Computed values

Hf3CN2 (space group Immm) | PET-OMat-S (machine-learned potential) | softest optical mode frequency at q = 0 (negative if unstable): 128.3 1/cm
MgZnAl4O8 (space group F-43m) | MACE-MPA-0+D3(BJ) (machine-learned potential) | softest optical mode frequency at q = 0 (negative if unstable): 198.7 1/cm
ScAl3C3 (space group P63/mmc), +0.5% [0001] uniaxial strain | DFT (PBEsol) | softest optical mode frequency at q = 0 (negative if unstable): 72.63 1/cm
AlB2-type HfB2 (space group P6/mmm) | CHGNet 0.3.0 (machine-learned potential) | softest optical mode frequency at q = 0 (negative if unstable): 231.7 1/cm
InGaS2 (space group P-3m1) | r2SCAN+rVV10 | softest optical mode frequency at q = 0 (negative if unstable): 19.15 1/cm
hcp Li, +1% [11-20] uniaxial strain | MEAM (force field) | softest optical mode frequency at q = 0 (negative if unstable): 124.5 1/cm
Pb3Hg3S2Se4 (space group P4mm) | PET-MAD-S 1.6 (machine-learned potential) | softest optical mode frequency at q = 0 (negative if unstable): -44.71 1/cm
MgSnO3 (space group R3c) | DFT (PBEsol) | softest optical mode frequency at q = 0 (negative if unstable): 187.6 1/cm
FeTeS (space group Pmn21), +6.75% shear strain between [001] and [100] | DFT (PBEsol) | softest optical mode frequency at q = 0 (negative if unstable): 126.1 1/cm
Ga2AlSb3 (space group Imm2) | MACE-MPA-0 (machine-learned potential) | softest optical mode frequency at q = 0 (negative if unstable): 59.44 1/cm
ordered Zr0.5Ti0.5S2 (space group P-3m1), (0001) plane strained biaxially by +3% | PBE+D3(BJ) | softest optical mode frequency at q = 0 (negative if unstable): 12.20 1/cm
Pb2ZrNbO6 (space group Pmm2) | SevenNet-l3i5 (machine-learned potential) | softest optical mode frequency at q = 0 (negative if unstable): -62.83 1/cm
SrIn2Ag (space group P4/mmm), -1.5% uniaxial strain along [100] | PET-OMat-S (machine-learned potential) | softest optical mode frequency at q = 0 (negative if unstable): 65.21 1/cm
willemite-II Si3N4 (space group I-43d), at 8 GPa | GFN1-xTB (tight binding) | softest optical mode frequency at q = 0 (negative if unstable): 230.7 1/cm
AlBNAs (space group P3m1) | rev-vdW-DF2 | softest optical mode frequency at q = 0 (negative if unstable): -32.47 1/cm
ZnCdTe2 (space group P-4m2) | DFT (PBE) | softest optical mode frequency at q = 0 (negative if unstable): 45.90 1/cm